First-principles data

| formula | symmetry | functional | remark | formation energy [eV/atom] |
|---|---|---|---|---|
| HfTiCu | P4/nmm | vdW-DF3-opt2 | - | -0.15 |
| CsMg₄P₂As | P4/mmm, #123 | PET-MAD-S 1.6 (machine-learned potential) | - | -0.82 |
| K₂AuBr₂Cl₂ | Cmmm, #65 | PBEsol | - | -1.23 |
| NiAg₂Si | I4̄m2, #119 | PBEsol | - | 0.11 |
| BaSrAl₂Ga₂O₈ | P3̄, #147 | PBEsol+D3 | doubtful: it includes the strain energy of another functional's geometry | -2.77 |
| Mg2SeTe | P3m1 | PBEsol | - | -1.00 |
| HfMnAu4 | C2/m | LDA | doubtful: it includes the strain energy of another functional's geometry | -0.25 |
| CaAl₃Zn | I4mm, #107 | LAK | doubtful: it includes the strain energy of another functional's geometry | -0.27 |
| Ti₅Pd₃ | P4/mmm, #123 | vdW-DF2 | - | -0.43 |
| Mg₅Se₂Te₃ | I4̄m2, #119 | rMS-RPBEl | - | -1.05 |
| Cd₄Se₂STe | Pm, #6 | PET-OMat-S+D3(BJ) (machine-learned potential) | - | -0.52 |
| BaSrGeTe₅ | P1, #1 | HSE06 | doubtful: it includes the strain energy of another functional's geometry | -0.92 |
| CuGa₃As₂Se₂ | P4̄m2, #115 | PBEsol | - | -0.37 |
| Co₄In₃Ge | Pmmm, #47 | r²SCAN+rVV10 | doubtful: it includes the strain energy of another functional's geometry | 0.13 |
| Sr₂IrZnC | P4/mmm, #123 | LDA | doubtful: it includes the strain energy of another functional's geometry | -0.13 |
| ZnCd₄S₄Te | I4̄, #82 | rSCAN | doubtful: it includes the strain energy of another functional's geometry | -0.75 |